Computed values

crystal & case & method & remark & result \\
\hline
amorphous multicomponent oxide with In, Ga and Zn cations in a mole ratio of 1:3:6 & O atom (bonded to 1 Ga and 3 Zn; 3.11 Å from the defect) at interstitial H (charge -1; as H on metal; nearest metals Zn at 1.7 Å, Zn at 1.9 Å, Zn at 2.0 Å, Zn at 3.1 Å and Zn at 3.4 Å) & LAK on r2SCAN geometries & such values missed their lab check; a learned potential made the glass; usually not the lowest form at this charge; includes a lasting rearrangement of the glass & ¹⁷O quadrupolar coupling constant C_Q -3.97 MHz \\
amorphous ternary oxide containing indium and zinc in a mole ratio of 2 to 1 & O atom (bonded to 2 In and 2 Zn at 1.95 to 2.29 Å), non-defective cell, melt-quench realization 4 & r²SCAN & such values missed their lab check; a learned potential made the glass & ¹⁷O quadrupolar coupling constant C_Q 1.53 MHz; asymmetry parameter η of the electric field gradient tensor 0.77 \\
amorphous ternary oxide containing indium and gallium in a mole ratio of 1 to 5 & O atom (bonded to 1 In and 2 Ga; 3.66 Å from the defect) at an O vacancy (charge +2; the missing O was bonded to 3 Ga; nearest metals Ga at 1.8 Å, Ga at 2.0 Å, Ga at 2.3 Å, Ga at 2.5 Å and Ga at 3.2 Å) & r²SCAN & such values missed their lab check; a learned potential made the glass; includes a lasting rearrangement of the glass & ¹⁷O quadrupolar coupling constant C_Q 5.43 MHz; asymmetry parameter η of the electric field gradient tensor 0.34 \\
amorphous In-Ga oxide (In:Ga = 1:2) & O atom (bonded to 1 In and 2 Ga; 2.97 Å from the defect) at an O vacancy holding two H (charge 0; as two H on metals; the missing O was bonded to 3 Ga; nearest metals Ga at 1.9 Å, Ga at 2.3 Å, Ga at 2.7 Å, Ga at 3.0 Å and Ga at 3.3 Å) & HSE06 on r2SCAN geometries & such values missed their lab check; a learned potential made the glass; includes a lasting rearrangement of the glass & ¹⁷O quadrupolar coupling constant C_Q 4.21 MHz \\
amorphous multicomponent oxide with In, Ga and Zn cations in a mole ratio of 2:1:3 & O atom (neighbours Zn at 1.94 Å (which has 5 O), Zn at 2.01 Å (4 O), In at 2.21 Å (6 O), In at 2.21 Å (5 O); 3.73 Å from the defect) at an O vacancy (charge 0; the missing O was bonded to 1 Ga and 3 Zn; nearest metals Ga at 1.6 Å, Zn at 1.7 Å, Zn at 1.9 Å, Zn at 2.4 Å and Zn at 3.4 Å) & LAK on r2SCAN geometries & such values missed their lab check; a learned potential made the glass; the sign means little, as η is near 1 & ¹⁷O quadrupolar coupling constant C_Q 1.95 MHz; asymmetry parameter η of the electric field gradient tensor 0.91 \\
amorphous ternary oxide containing indium and gallium in a mole ratio of 3 to 1 & O atom (bonded to 2 In and 2 Ga; 3.25 Å from the defect) at an O vacancy holding two H (charge +2; as one H on metal and a hydroxyl; the missing O was bonded to 3 In and 1 Ga; nearest metals In at 2.1 Å, Ga at 2.2 Å, In at 2.2 Å, In at 2.5 Å and In at 3.4 Å) & HSE06 on r2SCAN geometries & such values missed their lab check; a learned potential made the glass & ¹⁷O quadrupolar coupling constant C_Q 0.97 MHz \\
amorphous In2O3 & O atom (bonded to 4 In at 2.15 to 2.36 Å), non-defective cell, melt-quench realization 5 & r²SCAN & such values missed their lab check; a learned potential made the glass & ¹⁷O quadrupolar coupling constant C_Q 1.14 MHz; asymmetry parameter η of the electric field gradient tensor 0.76 \\
low-density a-InGaZnO4 (ρ = 5.53 g/cm³) & O atom (bonded to 2 In and 2 Zn; 3.42 Å from the defect) at an O vacancy holding two H (charge 0; as two H on metals; the missing O was bonded to 3 In and 1 Ga; nearest metals Ga at 1.9 Å, In at 2.3 Å, In at 2.4 Å, In at 2.8 Å and Zn at 3.3 Å) & r²SCAN & such values missed their lab check; a learned potential made the glass; includes a lasting rearrangement of the glass & ¹⁷O quadrupolar coupling constant C_Q 2.66 MHz; asymmetry parameter η of the electric field gradient tensor 0.80 \\
amorphous ternary oxide containing gallium and zinc in a mole ratio of 5 to 1 & O atom (bonded to 3 Ga; 3.02 Å from the defect) at interstitial H (charge -1; as H on metal; nearest metals Ga at 1.5 Å, Ga at 2.5 Å, Ga at 2.8 Å, Ga at 2.9 Å and Ga at 2.9 Å) & r²SCAN & such values missed their lab check; a learned potential made the glass; usually not the lowest form at this charge; includes a lasting rearrangement of the glass & ¹⁷O quadrupolar coupling constant C_Q 5.68 MHz; asymmetry parameter η of the electric field gradient tensor 0.19 \\
amorphous In-Ga-Zn oxide (In:Ga:Zn = 2:3:1) & O atom (bonded to 2 In and 1 Ga; 3.01 Å from the defect) at interstitial H (charge -1; as a hydroxyl; nearest metals Ga at 2.5 Å, In at 2.7 Å, Ga at 2.9 Å, In at 2.9 Å and Ga at 3.1 Å) & r²SCAN & such values missed their lab check; a learned potential made the glass; metals trap two of the electrons, and in HSE06 such forms are almost never as stable as charge +1; the sign means little, as η is near 1 & ¹⁷O quadrupolar coupling constant C_Q -4.24 MHz; asymmetry parameter η of the electric field gradient tensor 0.91 \\
amorphous ternary oxide containing gallium and zinc in a mole ratio of 1 to 2 & O atom (bonded to 1 Ga and 3 Zn; 3.18 Å from the defect) at an O vacancy (charge 0; the missing O was bonded to 1 Ga and 2 Zn; nearest metals Ga at 1.5 Å, Zn at 1.5 Å, Zn at 2.1 Å, Ga at 3.2 Å and Zn at 3.4 Å) & LAK on r2SCAN geometries & such values missed their lab check; a learned potential made the glass & ¹⁷O quadrupolar coupling constant C_Q -3.45 MHz \\
amorphous ternary oxide containing gallium and zinc in a mole ratio of 2 to 1 & O atom (bonded to 3 Ga; 2.82 Å from the defect) at an O vacancy with one H 3.6 Å away (charge -1; as H on metal; the missing O was bonded to 2 Ga and 1 Zn; the metals nearest to the vacant site are Ga at 1.5 Å, Ga at 1.6 Å, Zn at 2.1 Å, Ga at 3.2 Å and Ga at 3.2 Å) & HSE06 on r2SCAN geometries & such values missed their lab check; a learned potential made the glass; metals trap two of the electrons; includes a lasting rearrangement of the glass & ¹⁷O quadrupolar coupling constant C_Q 6.44 MHz \\
amorphous multicomponent oxide with In, Ga and Zn cations in a mole ratio of 3:2:1 & O atom (bonded to 2 In and 1 Ga; 3.54 Å from the defect) at interstitial H (charge +1; as a hydroxyl; nearest metals Ga at 2.5 Å, In at 2.6 Å, In at 2.8 Å, In at 3.1 Å and In at 3.3 Å) & HSE06 on r2SCAN geometries & such values missed their lab check; a learned potential made the glass & ¹⁷O quadrupolar coupling constant C_Q 4.69 MHz \\
amorphous ternary oxide containing indium and gallium in a mole ratio of 1 to 1 & O atom (bonded to 1 In and 2 Ga at 1.86 to 2.03 Å), non-defective cell, melt-quench realization 8 & HSE06 on r2SCAN geometries & such values missed their lab check; a learned potential made the glass & ¹⁷O quadrupolar coupling constant C_Q 4.38 MHz \\
amorphous In-Ga-Zn oxide (In:Ga:Zn = 10:1:1) & O atom (bonded to 2 In and 1 Ga at 1.81 to 2.11 Å) (the higher in coupling of 2 such), defect-free, quenched sample 5 & HSE06 on r2SCAN geometries & such values missed their lab check; a learned potential made the glass & ¹⁷O quadrupolar coupling constant C_Q 5.35 MHz \\
amorphous In-Ga-Zn oxide (In:Ga:Zn = 1:3:2) & O atom (of a hydroxyl; neighbours Zn at 1.95 Å (which has 5 O), In at 2.10 Å (6 O); H at 0.983 Å; 0.98 Å from the defect) at interstitial H (charge +1; as a hydroxyl; nearest metals Zn at 2.3 Å, In at 2.6 Å, Ga at 2.8 Å, Zn at 2.9 Å and Ga at 2.9 Å) & r²SCAN & such values missed their lab check; a learned potential made the glass; includes a lasting rearrangement of the glass; the sign means little, as η is near 1 & ¹⁷O quadrupolar coupling constant C_Q 6.02 MHz; asymmetry parameter η of the electric field gradient tensor 0.83 \\
amorphous ternary oxide containing indium and gallium in a mole ratio of 2 to 1 & O atom (bonded to 4 In at 2.15 to 2.58 Å), non-defective cell, melt-quench realization 6 & HSE06 on r2SCAN geometries & such values missed their lab check; a learned potential made the glass & ¹⁷O quadrupolar coupling constant C_Q 3.82 MHz \\
amorphous ternary oxide containing indium and zinc in a mole ratio of 5 to 1 & O atom (bonded to 3 In and 1 Zn; 2.59 Å from the defect) at an O vacancy holding two H (charge 0; as two H on metals; the missing O was bonded to 2 In and 1 Zn; nearest metals Zn at 2.0 Å, In at 2.2 Å, In at 2.5 Å, Zn at 2.7 Å and In at 3.5 Å) & HSE06 on r2SCAN geometries & such values missed their lab check; a learned potential made the glass; includes a lasting rearrangement of the glass; the sign means little, as η is near 1 & ¹⁷O quadrupolar coupling constant C_Q -0.80 MHz \\
amorphous ternary oxide containing gallium and zinc in a mole ratio of 1 to 1 & O atom (bonded to 1 Ga and 3 Zn at 1.87 to 2.12 Å), non-defective cell, melt-quench realization 8 & r²SCAN & such values missed their lab check; a learned potential made the glass & ¹⁷O quadrupolar coupling constant C_Q 2.43 MHz; asymmetry parameter η of the electric field gradient tensor 0.66 \\
amorphous multicomponent oxide with In, Ga and Zn cations in a mole ratio of 4:1:1 & O atom (bonded to 4 In; 3.70 Å from the defect) at an O vacancy (charge +2; the missing O was bonded to 2 In and 1 Zn; nearest metals In at 2.3 Å, Zn at 2.4 Å, In at 2.6 Å, Zn at 2.9 Å and In at 3.1 Å) & HSE06 on r2SCAN geometries & such values missed their lab check; a learned potential made the glass & ¹⁷O quadrupolar coupling constant C_Q -1.46 MHz \\
amorphous multicomponent oxide with In, Ga and Zn cations in a mole ratio of 1:4:1 & O atom (bonded to 1 In and 2 Ga; 3.10 Å from the defect) at an O vacancy (charge +2; the missing O was bonded to 2 Ga and 1 Zn; nearest metals Zn at 2.0 Å, Ga at 2.3 Å, Ga at 2.6 Å, In at 3.0 Å and Ga at 3.7 Å) & LAK on r2SCAN geometries & such values missed their lab check; a learned potential made the glass; includes a lasting rearrangement of the glass & ¹⁷O quadrupolar coupling constant C_Q 5.91 MHz \\
amorphous In-Ga-Zn oxide (In:Ga:Zn = 1:2:1) & O atom (bonded to 2 In, 1 Ga and 1 Zn; 3.45 Å from the defect) at interstitial H (charge +1; as a hydroxyl; nearest metals Ga at 2.4 Å, Zn at 2.6 Å, Ga at 2.7 Å, Ga at 3.3 Å and In at 3.4 Å) & HSE06 on r2SCAN geometries & such values missed their lab check; a learned potential made the glass & ¹⁷O quadrupolar coupling constant C_Q 4.97 MHz \\
amorphous multicomponent oxide with In, Ga and Zn cations in a mole ratio of 5:1:3 & O atom (bonded to 1 In and 3 Zn; to 1 In and 2 Zn without the defect; 2.19 Å from the defect) at an O vacancy (charge +2; the missing O was bonded to 2 In and 2 Zn; nearest metals In at 2.1 Å, Zn at 2.4 Å, In at 2.6 Å, Zn at 2.8 Å and Zn at 2.8 Å) & LAK on r2SCAN geometries & such values missed their lab check; a learned potential made the glass; includes a lasting rearrangement of the glass & ¹⁷O quadrupolar coupling constant C_Q -0.85 MHz \\
amorphous Ga2O3 & O atom (bonded to 3 Ga; 3.59 Å from the defect) at interstitial H (charge +1; as a hydroxyl; nearest metals Ga at 2.4 Å, Ga at 2.4 Å, Ga at 2.8 Å, Ga at 3.0 Å and Ga at 3.3 Å) & r²SCAN & such values missed their lab check; a learned potential made the glass & ¹⁷O quadrupolar coupling constant C_Q 5.75 MHz; asymmetry parameter η of the electric field gradient tensor 0.48 \\
amorphous In-Zn oxide (In:Zn = 1:2) & O atom (bonded to 1 In and 2 Zn; to 1 In and 3 Zn without the defect; 2.98 Å from the defect) at interstitial H (charge -1; as a hydroxyl; nearest metals Zn at 2.5 Å, Zn at 2.7 Å, In at 2.8 Å, Zn at 2.8 Å and In at 3.1 Å) & LAK on r2SCAN geometries & such values missed their lab check; a learned potential made the glass; it may ionize in a larger cell; metals trap two of the electrons, and in HSE06 such forms are almost never as stable as charge +1; includes a lasting rearrangement of the glass & ¹⁷O quadrupolar coupling constant C_Q -1.28 MHz \\
amorphous Ga-Zn oxide (Ga:Zn = 1:5) & O atom (of a hydroxyl; neighbours Zn at 1.99 Å (which has 4 O), Zn at 1.99 Å (4 O), Zn at 2.03 Å (4 O); H at 0.966 Å; 0.97 Å from the defect) at an O vacancy holding two H (charge +2; as one H on metal and a hydroxyl; the missing O was bonded to 2 Ga and 1 Zn; nearest metals Ga at 1.7 Å, Zn at 2.0 Å, Ga at 2.9 Å, Zn at 3.0 Å and Ga at 3.3 Å) & HSE06 on r2SCAN geometries & such values missed their lab check; a learned potential made the glass & ¹⁷O quadrupolar coupling constant C_Q -6.42 MHz; asymmetry parameter η of the electric field gradient tensor 0.06 \\